* isolated neutral As–Os atom pair, state: lowest found, ratio: interaction energy / unscreened nuclear repulsion energy: scalar-relativistic r2SCAN (remark: not checked against measurements; lacks spin-orbit coupling, which matters here) screening function (1.6 Å apart) 0.000319, screening function (1.8 Å apart) -3.8e-05, screening function (2 Å apart) -0.000181
* an isolated pair of neutral Ga and I atoms, lowest electronic state found, the interaction energy over the bare nuclei's repulsion: scalar-relativistic r2SCAN (remark: not checked against measurements) screening function (0.3 Å apart) 0.125, screening function (0.35 Å apart) 0.0982, screening function (0.4 Å apart) 0.0792, screening function (0.45 Å apart) 0.0628, screening function (0.5 Å apart) 0.0500, screening function (0.6 Å apart) 0.0334
* isolated neutral Ca–Cs atom pair, state: lowest found, ratio: interaction energy / unscreened nuclear repulsion energy: scalar-relativistic r2SCAN (remark: not checked against measurements) screening function (2 Å apart) 0.00101, screening function (2.2 Å apart) 0.000630, screening function (2.4 Å apart) 0.000406, screening function (2.6 Å apart) 0.000271, screening function (2.8 Å apart) 0.000183, screening function (3 Å apart) 0.000120
* an isolated pair of neutral Li and Lu atoms, lowest electronic state found, the interaction energy over the bare nuclei's repulsion: scalar-relativistic r2SCAN (remark: not checked against measurements) screening function (0.9 Å apart) 0.0145, screening function (1 Å apart) 0.0105, screening function (1.1 Å apart) 0.00763, screening function (1.2 Å apart) 0.00554, screening function (1.3 Å apart) 0.00405, screening function (1.4 Å apart) 0.00299
* Ti + Ti system (two neutral atoms in free space), state: lowest found, ratio: interaction energy / unscreened nuclear repulsion energy: scalar-relativistic r2SCAN (remark: not checked against measurements; r2SCAN's free Ti atom has a configuration that isn't the lowest in CCSD(T)) screening function (1.4 Å apart) 0.00117, screening function (1.5 Å apart) 0.000457, screening function (1.6 Å apart) 1.37e-05, screening function (1.8 Å apart) -0.000397
* isolated neutral O–Au atom pair, state: lowest found, ratio: interaction energy / unscreened nuclear repulsion energy: scalar-relativistic r2SCAN (remark: not checked against measurements) screening function (1.8 Å apart) -0.000512
* isolated neutral Ar–Sn atom pair, state: lowest found, ratio: interaction energy / unscreened nuclear repulsion energy: scalar-relativistic r2SCAN (remark: not checked against measurements) screening function (1.2 Å apart) 0.00663, screening function (1.3 Å apart) 0.00497, screening function (1.4 Å apart) 0.00368, screening function (1.5 Å apart) 0.00271, screening function (1.6 Å apart) 0.00198, screening function (1.8 Å apart) 0.00104
* an isolated pair of neutral Sr and Ir atoms, lowest electronic state found, the interaction energy over the bare nuclei's repulsion: scalar-relativistic r2SCAN (remark: not checked against measurements) screening function (0.35 Å apart) 0.0823, screening function (0.4 Å apart) 0.0647, screening function (0.45 Å apart) 0.0512, screening function (0.5 Å apart) 0.0403, screening function (0.6 Å apart) 0.0257, screening function (0.7 Å apart) 0.0172
* isolated neutral Ag–Hf atom pair, state: lowest found, ratio: interaction energy / unscreened nuclear repulsion energy: scalar-relativistic r2SCAN (remark: not checked against measurements; lacks spin-orbit coupling, which matters here) screening function (1.8 Å apart) 0.000210, screening function (2 Å apart) 5.93e-05, screening function (2.2 Å apart) -2.01e-05, screening function (2.4 Å apart) -6.21e-05
* isolated neutral N–O atom pair, state: lowest found, ratio: interaction energy / unscreened nuclear repulsion energy: scalar-relativistic r2SCAN (remark: not checked against measurements) screening function (0.25 Å apart) 0.268, screening function (0.3 Å apart) 0.223, screening function (0.35 Å apart) 0.186, screening function (0.4 Å apart) 0.151, screening function (0.45 Å apart) 0.119, screening function (0.5 Å apart) 0.0915
* isolated neutral Ne–Ag atom pair, state: lowest found, ratio: interaction energy / unscreened nuclear repulsion energy: scalar-relativistic r2SCAN (remark: not checked against measurements) screening function (1.1 Å apart) 0.00827, screening function (1.2 Å apart) 0.00574, screening function (1.3 Å apart) 0.00394, screening function (1.4 Å apart) 0.00270, screening function (1.5 Å apart) 0.00185, screening function (1.6 Å apart) 0.00127
* isolated neutral B–Ti atom pair, state: lowest found, ratio: interaction energy / unscreened nuclear repulsion energy: scalar-relativistic r2SCAN (remark: not checked against measurements; r2SCAN's free Ti atom has a configuration that isn't the lowest in CCSD(T)) screening function (0.6 Å apart) 0.0653, screening function (0.7 Å apart) 0.0439, screening function (0.8 Å apart) 0.0284, screening function (0.9 Å apart) 0.0182, screening function (1 Å apart) 0.0115, screening function (1.1 Å apart) 0.00708
* isolated neutral Ru–Bi atom pair, state: lowest found, ratio: interaction energy / unscreened nuclear repulsion energy: scalar-relativistic r2SCAN (remark: not checked against measurements; lacks spin-orbit coupling, which matters here) screening function (1.2 Å apart) 0.00305, screening function (1.3 Å apart) 0.00218, screening function (1.4 Å apart) 0.00153, screening function (1.5 Å apart) 0.00106, screening function (1.6 Å apart) 0.000712, screening function (1.8 Å apart) 0.000277
* isolated neutral Cl–Br atom pair, state: lowest found, ratio: interaction energy / unscreened nuclear repulsion energy: scalar-relativistic r2SCAN (remark: not checked against measurements) screening function (0.5 Å apart) 0.0683, screening function (0.6 Å apart) 0.0455, screening function (0.7 Å apart) 0.0322, screening function (0.8 Å apart) 0.0239, screening function (0.9 Å apart) 0.0178, screening function (1 Å apart) 0.0131
* isolated neutral Mo–Xe atom pair, state: lowest found, ratio: interaction energy / unscreened nuclear repulsion energy: scalar-relativistic r2SCAN (remark: not checked against measurements) screening function (1.4 Å apart) 0.00259, screening function (1.5 Å apart) 0.00189, screening function (1.6 Å apart) 0.00138, screening function (1.8 Å apart) 0.000742, screening function (2 Å apart) 0.000407, screening function (2.2 Å apart) 0.000234
* isolated neutral Si–I atom pair, state: lowest found, ratio: interaction energy / unscreened nuclear repulsion energy: scalar-relativistic r2SCAN (remark: not checked against measurements) screening function (0.25 Å apart) 0.184, screening function (0.3 Å apart) 0.148, screening function (0.35 Å apart) 0.119, screening function (0.4 Å apart) 0.0957, screening function (0.45 Å apart) 0.0780, screening function (0.5 Å apart) 0.0646
* isolated neutral Ne–Ni atom pair, state: lowest found, ratio: interaction energy / unscreened nuclear repulsion energy: scalar-relativistic r2SCAN (remark: not checked against measurements) screening function (0.45 Å apart) 0.0832, screening function (0.5 Å apart) 0.0665, screening function (0.6 Å apart) 0.0443, screening function (0.7 Å apart) 0.0308, screening function (0.8 Å apart) 0.0217, screening function (0.9 Å apart) 0.0150
* an isolated pair of neutral Co and Zn atoms, lowest electronic state found, the interaction energy over the bare nuclei's repulsion: scalar-relativistic r2SCAN (remark: not checked against measurements) screening function (0.25 Å apart) 0.183, screening function (0.3 Å apart) 0.142, screening function (0.35 Å apart) 0.114, screening function (0.4 Å apart) 0.0886, screening function (0.45 Å apart) 0.0682, screening function (0.5 Å apart) 0.0533
* isolated neutral As–Sn atom pair, state: lowest found, ratio: interaction energy / unscreened nuclear repulsion energy: scalar-relativistic r2SCAN (remark: not checked against measurements) screening function (2.2 Å apart) -0.000216
* an isolated pair of neutral Kr and Cs atoms, lowest electronic state found, the interaction energy over the bare nuclei's repulsion: scalar-relativistic r2SCAN (remark: not checked against measurements) screening function (3.5 Å apart) 1.08e-05, screening function (3.75 Å apart) 5.36e-06
* isolated neutral Ga–Mo atom pair, state: lowest found, ratio: interaction energy / unscreened nuclear repulsion energy: scalar-relativistic r2SCAN (remark: not checked against measurements) screening function (0.3 Å apart) 0.132, screening function (0.35 Å apart) 0.104, screening function (0.4 Å apart) 0.0823, screening function (0.45 Å apart) 0.0662, screening function (0.5 Å apart) 0.0543, screening function (0.6 Å apart) 0.0346
* an isolated pair of neutral B and Pd atoms, lowest electronic state found, the interaction energy over the bare nuclei's repulsion: scalar-relativistic r2SCAN (remark: not checked against measurements) screening function (1.5 Å apart) -0.00140
* isolated neutral Ir–Tl atom pair, state: lowest found, ratio: interaction energy / unscreened nuclear repulsion energy: scalar-relativistic r2SCAN (remark: not checked against measurements) screening function (0.45 Å apart) 0.0408, screening function (0.5 Å apart) 0.0315, screening function (0.6 Å apart) 0.0196, screening function (0.7 Å apart) 0.0128, screening function (0.8 Å apart) 0.00855, screening function (0.9 Å apart) 0.00581
* isolated neutral Mg–Mo atom pair, state: lowest found, ratio: interaction energy / unscreened nuclear repulsion energy: scalar-relativistic r2SCAN (remark: not checked against measurements) screening function (1.8 Å apart) 0.00126, screening function (2 Å apart) 0.000733, screening function (2.2 Å apart) 0.000310, screening function (2.4 Å apart) 4.28e-05, screening function (2.6 Å apart) -0.000110, screening function (2.8 Å apart) -0.000184